orthorhombic HgCaBaP2 (Cmc2_1) by GLLB-SC → electron effective mass 0.21 m_0